{"compound": "non-crystalline Ga-Zn oxide of metal composition Ga:Zn = 2:1", "system": "Ga atom (bonded to 4 O; 3.82 Å from the defect) at an O vacancy (charge 0; the missing O was bonded to 3 Ga; nearest metals Ga at 1.4 Å, Ga at 1.6 Å, Ga at 2.3 Å, Zn at 3.2 Å and Ga at 3.3 Å)", "method": "r2SCAN meta-GGA", "remark": "such values missed their lab check; a learned potential made the glass", "⁷¹Ga quadrupolar coupling constant C_Q [MHz]": 23.8, "asymmetry parameter η of the electric field gradient tensor": 0.78}
{"compound": "amorphous In-Ga oxide (In:Ga = 1:2)", "system": "Ga atom (bonded to 5 O; 3.78 Å from the defect) at an O vacancy holding two H (charge +2; as one H on metal and a hydroxyl; the missing O was bonded to 4 Ga; nearest metals Ga at 1.8 Å, Ga at 2.0 Å, Ga at 2.2 Å, Ga at 2.2 Å and Ga at 3.3 Å)", "method": "HSE06 on r2SCAN geometries", "remark": "such values missed their lab check; a learned potential made the glass", "⁷¹Ga quadrupolar coupling constant C_Q [MHz]": -13.7}
{"compound": "amorphous InGaZnO4 generated with a cooling rate of 270 K/ps", "system": "Ga atom (bonded to 4 O at 1.80 to 1.89 Å), non-defective cell, melt-quench realization 4", "method": "LAK on r2SCAN geometries", "remark": "such values missed their lab check; a learned potential made the glass; the sign means little, as η is near 1", "⁷¹Ga quadrupolar coupling constant C_Q [MHz]": 12.3}
{"compound": "amorphous InGaZnO_x (In/Ga/Zn molar ratio 2/1/2)", "system": "Ga atom (bonded to 5 O; 3.50 Å from the defect) at interstitial H (charge -1; as H on metal; nearest metals Zn at 1.8 Å, In at 1.8 Å, Zn at 3.0 Å, Ga at 3.0 Å and In at 3.0 Å)", "method": "HSE06 on r2SCAN geometries", "remark": "such values missed their lab check; a learned potential made the glass; usually not the lowest form at this charge; includes a lasting rearrangement of the glass", "⁷¹Ga quadrupolar coupling constant C_Q [MHz]": 11.0}
{"compound": "non-crystalline In-Ga oxide of metal composition In:Ga = 1:5", "system": "Ga atom (bonded to 4 O; to 5 O without the defect; 2.48 Å from the defect) at an O vacancy (charge +2; the missing O was bonded to 4 Ga; nearest metals Ga at 2.2 Å, Ga at 2.2 Å, Ga at 2.5 Å, Ga at 2.7 Å and Ga at 3.5 Å)", "method": "r2SCAN meta-GGA", "remark": "such values missed their lab check; a learned potential made the glass", "⁷¹Ga quadrupolar coupling constant C_Q [MHz]": 31.4, "asymmetry parameter η of the electric field gradient tensor": 0.46}
{"compound": "amorphous InGaZnO_x (In/Ga/Zn molar ratio 4/1/1)", "system": "Ga atom (bonded to 5 O at 1.85 to 2.30 Å), non-defective cell, melt-quench realization 1", "method": "r2SCAN meta-GGA", "remark": "such values missed their lab check; a learned potential made the glass; the sign means little, as η is near 1", "⁷¹Ga quadrupolar coupling constant C_Q [MHz]": -17.8, "asymmetry parameter η of the electric field gradient tensor": 0.95}
{"compound": "amorphous Ga2O3", "system": "Ga atom (bonded to 5 O; 2.85 Å from the defect) at interstitial H (charge -1; as H on metal; nearest metals Ga at 1.6 Å, Ga at 2.8 Å, Ga at 2.9 Å, Ga at 3.0 Å and Ga at 3.2 Å)", "method": "HSE06 on r2SCAN geometries", "remark": "such values missed their lab check; a learned potential made the glass; usually not the lowest form at this charge", "⁷¹Ga quadrupolar coupling constant C_Q [MHz]": -13.6}
{"compound": "amorphous InGaZnO_x (In/Ga/Zn molar ratio 1/1/2)", "system": "Ga atom (bonded to 4 O at 1.83 to 1.85 Å), non-defective cell, melt-quench realization 1", "method": "r2SCAN meta-GGA", "remark": "such values missed their lab check; a learned potential made the glass; the sign means little, as η is near 1", "⁷¹Ga quadrupolar coupling constant C_Q [MHz]": 4.8, "asymmetry parameter η of the electric field gradient tensor": 0.92}
{"compound": "amorphous InGaZnO_x (In/Ga/Zn molar ratio 1/3/2)", "system": "Ga atom (bonded to 4 O; 3.20 Å from the defect) at an O vacancy holding one H (charge +1; as H on metal; the missing O was bonded to 2 Ga and 1 Zn; nearest metals Ga at 2.0 Å, Ga at 2.0 Å, Zn at 2.9 Å, Ga at 3.2 Å and Ga at 3.3 Å)", "method": "r2SCAN meta-GGA", "remark": "such values missed their lab check; a learned potential made the glass", "⁷¹Ga quadrupolar coupling constant C_Q [MHz]": 20.7, "asymmetry parameter η of the electric field gradient tensor": 0.75}
{"compound": "amorphous InGaZnO_x (In/Ga/Zn molar ratio 2/3/1)", "system": "Ga atom (bonded to 4 O; 2.50 Å from the defect) at interstitial H (charge -1; as a hydroxyl; nearest metals Ga at 2.5 Å, In at 2.5 Å, Ga at 2.6 Å, Ga at 3.0 Å and Ga at 3.0 Å)", "method": "HSE06 on r2SCAN geometries", "remark": "such values missed their lab check; a learned potential made the glass; it may ionize in a larger cell; metals trap two of the electrons, and in HSE06 such forms are almost never as stable as charge +1", "⁷¹Ga quadrupolar coupling constant C_Q [MHz]": 22.7}
{"compound": "amorphous InGaZnO_x (In/Ga/Zn molar ratio 2/1/1)", "system": "Ga atom (bonded to 4 O; 3.68 Å from the defect) at an O vacancy (charge 0; the missing O was bonded to 1 In, 1 Ga and 1 Zn; nearest metals Ga at 1.5 Å, In at 1.7 Å, Zn at 2.0 Å, Ga at 3.1 Å and Zn at 3.5 Å)", "method": "LAK on r2SCAN geometries", "remark": "such values missed their lab check; a learned potential made the glass; the sign means little, as η is near 1", "⁷¹Ga quadrupolar coupling constant C_Q [MHz]": 16.3}
{"compound": "amorphous Ga-Zn oxide (Ga:Zn = 1:1)", "system": "Ga atom (bonded to 4 O; 2.98 Å from the defect) at interstitial H (charge -1; as H on metal; nearest metals Ga at 1.6 Å, Zn at 2.4 Å, Ga at 3.0 Å, Ga at 3.2 Å and Zn at 3.3 Å)", "method": "LAK on r2SCAN geometries", "remark": "such values missed their lab check; a learned potential made the glass; usually not the lowest form at this charge", "⁷¹Ga quadrupolar coupling constant C_Q [MHz]": 20.7}